Relaxed structures from a DFT study of NH2 adsorbed on Ru(0001) precovered with 3.9 C2H5 per nm²

They can include metastable forms and reference structures, such as a clean host or a free molecule. Learned potentials proposed many of the starting structures, and made any amorphous part.

A slab (C8H22NRu64), relaxed in rev-vdW-DF2 with the first 32 atoms held:
95
Lattice="10.8425 0 0 -5.4212 9.3898 0 0 0 22.5" pbc="T T F"
Ru 0 1.565 6
Ru 2.711 1.565 6
Ru 5.421 1.565 6
Ru 8.132 1.565 6
Ru -1.355 3.912 6
Ru 1.355 3.912 6
Ru 4.066 3.912 6
Ru 6.777 3.912 6
Ru -2.711 6.26 6
Ru 0 6.26 6
Ru 2.711 6.26 6
Ru 5.421 6.26 6
Ru -4.066 8.607 6
Ru -1.355 8.607 6
Ru 1.355 8.607 6
Ru 4.066 8.607 6
Ru 1.355 0.783 8.138
Ru 4.066 0.783 8.138
Ru 6.777 0.783 8.138
Ru 9.487 0.783 8.138
Ru 0 3.13 8.138
Ru 2.711 3.13 8.138
Ru 5.421 3.13 8.138
Ru 8.132 3.13 8.138
Ru -1.355 5.477 8.138
Ru 1.355 5.477 8.138
Ru 4.066 5.477 8.138
Ru 6.777 5.477 8.138
Ru -2.711 7.825 8.138
Ru 0 7.825 8.138
Ru 2.711 7.825 8.138
Ru 5.421 7.825 8.138
Ru 2.713 1.548 10.248
Ru -2.715 6.253 10.246
Ru 2.714 6.263 10.246
Ru 1.365 8.609 10.246
Ru 0.011 1.536 10.287
Ru 5.432 1.551 10.287
Ru 8.132 1.553 10.289
Ru -1.36 3.906 10.264
Ru 1.361 3.903 10.268
Ru 4.067 3.907 10.26
Ru 6.785 3.916 10.265
Ru 5.437 6.243 10.274
Ru 0.012 6.253 10.261
Ru -4.062 8.621 10.278
Ru -1.356 8.606 10.269
Ru 4.063 8.602 10.276
Ru 3.988 0.764 12.343
Ru 5.433 3.148 12.339
Ru 8.15 3.124 12.311
Ru 0.023 3.163 12.331
Ru 2.727 3.158 12.295
Ru -1.399 5.499 12.289
Ru 4.015 5.485 12.286
Ru -2.723 7.749 12.296
Ru -0.021 7.811 12.346
Ru 5.418 7.775 12.323
Ru 6.761 0.742 12.398
Ru 9.528 0.772 12.357
Ru 1.32 5.407 12.369
Ru 6.744 5.41 12.403
Ru 2.683 7.796 12.354
Ru 1.321 0.721 12.615
N 2.869 0.704 14.086
C 1.316 8.491 14.078
H 9.684 0.819 14.236
C -0.021 0.551 14.316
H 5.484 3.526 14.257
H 0.041 3.585 14.254
C 6.18 4.455 14.272
C 0.652 4.567 14.261
H 0.421 7.841 14.347
H 6.698 1.366 14.357
H 2.19 7.837 14.384
H 5.2 7.727 14.49
H 2.878 1.516 14.713
H 8.06 3.367 14.68
H -0.092 5.265 14.691
H -2.501 9.247 14.663
H 5.519 5.181 14.781
C 6.71 0.383 14.924
H 2.557 3.647 14.857
H 0.305 1.391 14.957
C 5.466 8.63 15.098
C 7.366 4.089 15.168
C 1.794 4.342 15.259
H -2.877 4.982 15.399
H 5.798 0.426 15.538
H 2.325 5.285 15.462
H -4.369 8.448 15.501
H 7.602 0.453 15.565
H 4.75 8.618 15.943
H 7.042 3.624 16.12
H 1.43 3.935 16.222

A slab (C8H22NRu64), relaxed in rev-vdW-DF2 with the first 32 atoms held:
95
Lattice="10.8425 0 0 -5.4212 9.3898 0 0 0 22.5" pbc="T T F"
Ru 0 1.565 6
Ru 2.711 1.565 6
Ru 5.421 1.565 6
Ru 8.132 1.565 6
Ru -1.355 3.912 6
Ru 1.355 3.912 6
Ru 4.066 3.912 6
Ru 6.777 3.912 6
Ru -2.711 6.26 6
Ru 0 6.26 6
Ru 2.711 6.26 6
Ru 5.421 6.26 6
Ru -4.066 8.607 6
Ru -1.355 8.607 6
Ru 1.355 8.607 6
Ru 4.066 8.607 6
Ru 1.355 0.783 8.138
Ru 4.066 0.783 8.138
Ru 6.777 0.783 8.138
Ru 9.487 0.783 8.138
Ru 0 3.13 8.138
Ru 2.711 3.13 8.138
Ru 5.421 3.13 8.138
Ru 8.132 3.13 8.138
Ru -1.355 5.477 8.138
Ru 1.355 5.477 8.138
Ru 4.066 5.477 8.138
Ru 6.777 5.477 8.138
Ru -2.711 7.825 8.138
Ru 0 7.825 8.138
Ru 2.711 7.825 8.138
Ru 5.421 7.825 8.138
Ru 5.427 1.556 10.237
Ru 1.349 3.919 10.249
Ru -4.076 8.601 10.246
Ru 0.019 1.571 10.284
Ru 2.709 1.568 10.275
Ru 8.114 1.565 10.267
Ru -1.355 3.913 10.251
Ru 4.067 3.915 10.271
Ru 6.796 3.901 10.271
Ru -2.68 6.245 10.287
Ru 2.725 6.246 10.279
Ru -0.003 6.256 10.257
Ru 5.418 6.259 10.258
Ru -1.341 8.598 10.283
Ru 1.35 8.615 10.277
Ru 4.081 8.593 10.252
Ru 4.084 0.795 12.324
Ru 9.469 0.807 12.321
Ru 0.07 3.133 12.303
Ru 5.417 3.146 12.335
Ru 8.185 3.19 12.348
Ru 1.386 5.436 12.32
Ru 4.1 5.506 12.325
Ru 6.74 5.484 12.289
Ru -2.746 7.836 12.32
Ru -0.006 7.766 12.346
Ru 2.725 7.829 12.33
Ru 6.847 0.742 12.36
Ru 1.335 0.774 12.351
Ru 2.785 3.104 12.379
Ru 5.466 7.829 12.385
Ru -1.315 5.468 12.625
C 8 0.112 14.086
C 3.978 2.422 14.065
N -2.13 4.166 14.098
C -4.212 8.512 14.091
H 9.068 0.543 14.224
H 4.146 1.279 14.212
H 5.06 2.824 14.218
H -0.137 7.678 14.225
H -3.119 8.146 14.213
H 1.334 0.265 14.253
C -0.501 6.57 14.321
H 2.759 8.375 14.257
H 1.515 5.673 14.567
H -1.442 3.716 14.712
H 7.968 4.567 14.681
H -1.397 6.742 14.943
C 0.576 5.858 15.141
C 7.248 0.59 15.344
H 7.147 1.685 15.335
H 6.237 0.158 15.383
H 2.218 2.486 15.362
C 3.251 2.862 15.351
H 3.21 3.96 15.402
H 5.888 6.93 15.395
C 5.947 8.028 15.385
H 0.233 4.878 15.503
H 4.919 8.413 15.454
H 0.881 6.46 16.02
H 7.781 0.299 16.269
H 3.771 2.49 16.253
H -4.344 8.363 16.283

A slab (C8H22NRu64), relaxed in rev-vdW-DF2 with the first 32 atoms held:
95
Lattice="10.8425 0 0 -5.4212 9.3898 0 0 0 22.5" pbc="T T F"
Ru 0 1.565 6
Ru 2.711 1.565 6
Ru 5.421 1.565 6
Ru 8.132 1.565 6
Ru -1.355 3.912 6
Ru 1.355 3.912 6
Ru 4.066 3.912 6
Ru 6.777 3.912 6
Ru -2.711 6.26 6
Ru 0 6.26 6
Ru 2.711 6.26 6
Ru 5.421 6.26 6
Ru -4.066 8.607 6
Ru -1.355 8.607 6
Ru 1.355 8.607 6
Ru 4.066 8.607 6
Ru 1.355 0.783 8.138
Ru 4.066 0.783 8.138
Ru 6.777 0.783 8.138
Ru 9.487 0.783 8.138
Ru 0 3.13 8.138
Ru 2.711 3.13 8.138
Ru 5.421 3.13 8.138
Ru 8.132 3.13 8.138
Ru -1.355 5.477 8.138
Ru 1.355 5.477 8.138
Ru 4.066 5.477 8.138
Ru 6.777 5.477 8.138
Ru -2.711 7.825 8.138
Ru 0 7.825 8.138
Ru 2.711 7.825 8.138
Ru 5.421 7.825 8.138
Ru 2.712 1.552 10.238
Ru 4.064 8.623 10.248
Ru -0.013 1.546 10.274
Ru 5.408 1.548 10.267
Ru 8.145 1.561 10.271
Ru -1.369 3.898 10.256
Ru 1.367 3.915 10.27
Ru 4.068 3.897 10.262
Ru 6.785 3.91 10.265
Ru -2.713 6.242 10.274
Ru 0.02 6.246 10.282
Ru 5.438 6.247 10.266
Ru 2.713 6.256 10.255
Ru -4.053 8.603 10.268
Ru -1.352 8.619 10.291
Ru 1.361 8.592 10.269
Ru 1.423 0.781 12.335
Ru 6.73 0.8 12.336
Ru -0.007 3.122 12.331
Ru 8.122 3.091 12.317
Ru 2.767 3.16 12.301
Ru 5.403 3.153 12.31
Ru 4.043 5.444 12.304
Ru -1.346 5.473 12.327
Ru -2.706 7.781 12.303
Ru -0.006 7.798 12.323
Ru 2.718 7.816 12.333
Ru 5.424 7.833 12.327
Ru 9.485 0.732 12.387
Ru 1.31 5.4 12.386
Ru 6.759 5.451 12.389
Ru 4.084 0.748 12.618
N 2.535 0.792 14.088
C 0.169 4.687 14.105
C 4.098 8.746 14.067
H 6.583 0.871 14.217
H -0.113 3.563 14.215
H 3.194 8.03 14.223
H 4.989 8.007 14.202
C 5.446 0.614 14.309
H -0.844 5.188 14.297
H 0.225 7.8 14.492
C 6.77 5.476 14.55
H 2.525 1.633 14.676
H -2.941 9.363 14.704
H 7.043 6.508 14.841
H 5.134 1.467 14.939
H 7.609 4.829 14.864
H 4.606 5.618 14.916
H 5.263 3.982 15.07
C -0.044 8.7 15.101
H 1.957 4.394 15.32
C 5.491 5.045 15.26
C 9.563 0.188 15.364
H -0.369 0.805 15.386
H 8.7 0.867 15.422
C 1.016 4.963 15.364
H 1.284 6.026 15.442
H -1.052 8.516 15.501
H 0.67 8.691 15.947
H 0.472 4.677 16.282
H 4.137 8.928 16.259
H 5.562 5.182 16.357

A slab (C8H22NRu64), relaxed in rev-vdW-DF2 with the first 32 atoms held:
95
Lattice="10.8425 0 0 -5.4212 9.3898 0 0 0 22.5" pbc="T T F"
Ru 0 1.565 6
Ru 2.711 1.565 6
Ru 5.421 1.565 6
Ru 8.132 1.565 6
Ru -1.355 3.912 6
Ru 1.355 3.912 6
Ru 4.066 3.912 6
Ru 6.777 3.912 6
Ru -2.711 6.26 6
Ru 0 6.26 6
Ru 2.711 6.26 6
Ru 5.421 6.26 6
Ru -4.066 8.607 6
Ru -1.355 8.607 6
Ru 1.355 8.607 6
Ru 4.066 8.607 6
Ru 1.355 0.783 8.138
Ru 4.066 0.783 8.138
Ru 6.777 0.783 8.138
Ru 9.487 0.783 8.138
Ru 0 3.13 8.138
Ru 2.711 3.13 8.138
Ru 5.421 3.13 8.138
Ru 8.132 3.13 8.138
Ru -1.355 5.477 8.138
Ru 1.355 5.477 8.138
Ru 4.066 5.477 8.138
Ru 6.777 5.477 8.138
Ru -2.711 7.825 8.138
Ru 0 7.825 8.138
Ru 2.711 7.825 8.138
Ru 5.421 7.825 8.138
Ru 6.783 3.913 10.244
Ru 1.35 8.595 10.243
Ru 0.012 1.549 10.253
Ru 2.711 1.563 10.252
Ru 5.432 1.567 10.265
Ru 8.129 1.572 10.274
Ru -1.359 3.909 10.269
Ru 1.373 3.897 10.274
Ru 4.068 3.896 10.27
Ru -2.702 6.237 10.266
Ru 0 6.257 10.269
Ru 2.719 6.265 10.268
Ru 5.436 6.272 10.277
Ru -4.076 8.608 10.268
Ru -1.334 8.601 10.266
Ru 4.084 8.589 10.287
Ru 6.744 0.766 12.338
Ru 9.497 0.788 12.316
Ru -0.012 3.134 12.328
Ru 5.473 3.122 12.3
Ru 4.087 5.438 12.329
Ru 6.804 5.44 12.322
Ru -1.347 5.508 12.325
Ru 1.327 5.477 12.307
Ru -2.685 7.769 12.283
Ru 2.686 7.823 12.333
Ru 1.431 0.785 12.365
Ru 4.015 0.799 12.37
Ru 8.202 3.104 12.383
Ru 2.761 3.217 12.37
Ru 0.025 7.833 12.397
Ru 5.46 7.798 12.405
N 2.711 0.687 14.048
C 9.39 2.426 14.08
C 1.196 8.565 14.081
H 6.829 0.316 14.208
H 9.531 1.287 14.234
H -0.365 2.802 14.224
H 2.253 8.116 14.237
C 3.251 4.224 14.251
H 3.996 5.108 14.252
H 1.394 5.384 14.588
C 5.496 7.724 14.566
H -2.728 9.232 14.628
H 2.708 1.502 14.668
H 3.866 3.47 14.78
H 6.451 5.765 14.854
H 4.48 7.421 14.871
H 5.633 8.766 14.904
H -3.277 7.125 15.024
C 2.076 4.678 15.119
C 6.525 6.81 15.224
C 8.659 2.905 15.349
H 7.624 2.534 15.368
H 1.45 3.825 15.422
H -2.224 4.003 15.373
H 0.193 7.159 15.434
C 0.439 8.229 15.381
H -0.502 8.794 15.418
H 2.412 5.207 16.031
H 9.172 2.553 16.263
H 6.397 6.767 16.324
H 1.036 8.495 16.273

A slab (C8H22NRu64), relaxed in rev-vdW-DF2 with the first 32 atoms held:
95
Lattice="10.8425 0 0 -5.4212 9.3898 0 0 0 22.5" pbc="T T F"
Ru 0 1.565 6
Ru 2.711 1.565 6
Ru 5.421 1.565 6
Ru 8.132 1.565 6
Ru -1.355 3.912 6
Ru 1.355 3.912 6
Ru 4.066 3.912 6
Ru 6.777 3.912 6
Ru -2.711 6.26 6
Ru 0 6.26 6
Ru 2.711 6.26 6
Ru 5.421 6.26 6
Ru -4.066 8.607 6
Ru -1.355 8.607 6
Ru 1.355 8.607 6
Ru 4.066 8.607 6
Ru 1.355 0.783 8.138
Ru 4.066 0.783 8.138
Ru 6.777 0.783 8.138
Ru 9.487 0.783 8.138
Ru 0 3.13 8.138
Ru 2.711 3.13 8.138
Ru 5.421 3.13 8.138
Ru 8.132 3.13 8.138
Ru -1.355 5.477 8.138
Ru 1.355 5.477 8.138
Ru 4.066 5.477 8.138
Ru 6.777 5.477 8.138
Ru -2.711 7.825 8.138
Ru 0 7.825 8.138
Ru 2.711 7.825 8.138
Ru 5.421 7.825 8.138
Ru -4.06 8.601 10.243
Ru 0.007 1.549 10.276
Ru 2.705 1.551 10.269
Ru 5.431 1.554 10.273
Ru 8.118 1.557 10.269
Ru -1.362 3.925 10.261
Ru 1.362 3.926 10.259
Ru 4.068 3.918 10.273
Ru 6.78 3.905 10.257
Ru -2.697 6.264 10.252
Ru 0.011 6.26 10.274
Ru 2.71 6.253 10.273
Ru 5.427 6.262 10.268
Ru -1.35 8.604 10.278
Ru 1.364 8.606 10.263
Ru 4.07 8.609 10.274
Ru 4.078 0.755 12.327
Ru 9.49 0.783 12.339
Ru 0.005 3.128 12.273
Ru 2.721 3.083 12.335
Ru 5.422 3.103 12.3
Ru 4.092 5.522 12.347
Ru 6.685 5.501 12.348
Ru -2.713 7.834 12.313
Ru -0.011 7.82 12.333
Ru 2.721 7.828 12.312
Ru 5.434 7.883 12.313
Ru 1.404 0.818 12.407
Ru 6.809 0.789 12.403
Ru 8.161 3.189 12.352
Ru -1.407 5.46 12.374
Ru 1.346 5.485 12.385
N -2.026 4.295 14.048
H 2.424 2.867 14.243
C 1.972 1.799 14.261
H 4.464 5.368 14.268
C 5.618 5.412 14.255
C 7.037 0.978 14.543
H 9.245 1.168 14.501
C 1.261 5.447 14.541
H -1.288 3.892 14.636
H 3.904 0.809 14.663
H 5.859 4.429 14.71
H 8.104 4.688 14.668
H 1.019 1.996 14.786
H 6.749 2.012 14.805
H 0.584 4.628 14.845
H -0.116 7.147 14.756
H 5.631 7.53 14.828
H 2.266 5.162 14.896
H 6.285 0.31 14.994
H 1.601 7.536 15.045
C 8.425 0.665 15.086
C 2.915 0.98 15.146
H 3.227 8.976 15.078
C 5.974 6.552 15.219
C 0.835 6.759 15.185
H -3.778 6.639 15.356
H -2.924 9.376 15.362
H 8.571 1.031 16.122
H 3.128 1.494 16.104
H 5.509 6.411 16.212
H 0.663 6.657 16.275

A slab (C8H20Ru64), relaxed in rev-vdW-DF2 with the first 32 atoms held:
92
Lattice="10.8425 0 0 -5.4212 9.3898 0 0 0 22.5" pbc="T T F"
Ru 0 1.565 6
Ru 2.711 1.565 6
Ru 5.421 1.565 6
Ru 8.132 1.565 6
Ru -1.355 3.912 6
Ru 1.355 3.912 6
Ru 4.066 3.912 6
Ru 6.777 3.912 6
Ru -2.711 6.26 6
Ru 0 6.26 6
Ru 2.711 6.26 6
Ru 5.421 6.26 6
Ru -4.066 8.607 6
Ru -1.355 8.607 6
Ru 1.355 8.607 6
Ru 4.066 8.607 6
Ru 1.355 0.783 8.138
Ru 4.066 0.783 8.138
Ru 6.777 0.783 8.138
Ru 9.487 0.783 8.138
Ru 0 3.13 8.138
Ru 2.711 3.13 8.138
Ru 5.421 3.13 8.138
Ru 8.132 3.13 8.138
Ru -1.355 5.477 8.138
Ru 1.355 5.477 8.138
Ru 4.066 5.477 8.138
Ru 6.777 5.477 8.138
Ru -2.711 7.825 8.138
Ru 0 7.825 8.138
Ru 2.711 7.825 8.138
Ru 5.421 7.825 8.138
Ru 5.431 1.557 10.238
Ru -4.078 8.603 10.243
Ru 0.023 1.569 10.287
Ru 2.706 1.57 10.278
Ru 8.123 1.568 10.274
Ru -1.35 3.901 10.253
Ru 1.356 3.91 10.251
Ru 4.067 3.915 10.273
Ru 6.798 3.905 10.274
Ru -2.697 6.246 10.272
Ru 2.727 6.246 10.283
Ru 0.002 6.254 10.262
Ru 5.423 6.255 10.258
Ru -1.334 8.6 10.283
Ru 1.353 8.615 10.277
Ru 4.082 8.588 10.255
Ru 4.087 0.797 12.324
Ru 9.47 0.815 12.33
Ru 0.009 3.134 12.313
Ru 5.428 3.147 12.339
Ru 8.175 3.182 12.329
Ru 1.386 5.448 12.327
Ru 6.784 5.449 12.316
Ru 4.115 5.505 12.327
Ru -2.741 7.83 12.309
Ru 2.726 7.825 12.338
Ru 6.856 0.746 12.364
Ru 1.338 0.777 12.351
Ru 2.793 3.1 12.376
Ru -1.31 5.49 12.404
Ru 0.003 7.769 12.357
Ru 5.474 7.817 12.382
C 8.012 0.101 14.084
C 3.976 2.417 14.07
C -4.196 8.496 14.081
H 1.336 0.25 14.246
H 9.079 0.53 14.232
H 4.144 1.274 14.214
H 5.054 2.82 14.229
H -3.098 8.141 14.198
H 2.767 8.36 14.249
C -0.577 6.383 14.252
H -0.267 7.5 14.279
H 1.462 5.465 14.438
H -1.512 6.426 14.836
C 0.498 5.603 15.005
C 7.254 0.566 15.343
H 0.147 4.593 15.262
H 6.24 0.142 15.367
H 7.165 1.662 15.353
H 2.202 2.479 15.352
C 3.237 2.851 15.351
H 3.201 3.948 15.412
H 5.95 6.898 15.389
C 5.977 7.997 15.377
H 4.941 8.357 15.448
H 0.816 6.122 15.93
H 7.779 0.254 16.265
H 3.747 2.471 16.255
H -4.319 8.348 16.272
